According to r2SCAN, CoRuGa₂ [No. 225] has an E_form of -0.27 eV per atom.

According to r2SCAN, Mg₃Si₂ [No. 127] has an average volume per atom of 19.0 Å^3/atom.

According to HSE06, Li₂WO₄·H₂O [No. 4] has a theoretical energy gap of 6.84 eV.

According to r2SCAN, Sr₄Ta₂S₉ [No. 13] has an average volume per atom of 25.0 Å^3/atom.

According to r2SCAN, AgPdF6 [P-1] has a maximum local magnetic moment of 0.55 Bohr magnetons, a net magnetization of 0.11 T and an energy by which FM order is favored over the best competing order of 2 meV per magnetic atom.

According to r2SCAN, the MnFeAl₂ (112) surface [No. 139] has a surface formation energy of 1.64 J m⁻².

According to r²SCAN+rVV10, ordered Hg₀.₂Zn₀.₈Te [No. 160] has a ρ of 6.21 g cm⁻³, an energy relative to the most stable decomposition products of 13 meV atom⁻¹ and a crystal binding energy relative to isolated atoms of 2.43 eV per atom.

According to HSE06, K₄SnF₃ [No. 217] has a theoretical energy gap of 2.77 eV.

According to r2SCAN, YBiV₂O₈ [No. 119] has a ρ of 5.29 g cm⁻³, an energy relative to the most stable decomposition products of 5 meV atom⁻¹ and a crystal binding energy relative to isolated atoms of 5.91 eV per atom.

At the r2SCAN level, Sr₂NiSi₂ [No. 11] shows a ρ of 3.76 g cm⁻³, an energy relative to the most stable decomposition products of 84 meV atom⁻¹, a crystal binding energy relative to isolated atoms of 3.98 eV per atom and a total DOS at the Fermi energy of 0.28 per eV per atom.

According to PBEsol, cubic pyrochlore yttrium digermanate has a shear modulus G of 119 GPa and a modulus of elasticity of 298 GPa.

According to r2SCAN, Hf2SiN4 [Fd-3m] has a ρ of 9.08 g cm⁻³, an energy relative to the most stable decomposition products of 258 meV atom⁻¹, a crystal binding energy relative to isolated atoms of 6.67 eV per atom and a total DOS at the Fermi energy of 0.11 per eV per atom.

According to r2SCAN, LiCuCdGeS4 [Pna21] has a total magnetic moment per atom of 0.00 Bohr magnetons per atom.

According to r²SCAN+rVV10, lead palladium oxide (PbPdO₂) [No. 74] has a total magnetic moment per atom of 0.00 Bohr magnetons per atom.

According to r2SCAN, the Zr₃GeO₈ (001) surface [No. 121] has a surface formation energy of 1.34 J m⁻².

At the r2SCAN level, the Nb₄FeGa (112) surface [No. 124] shows a work function of 4.11 eV.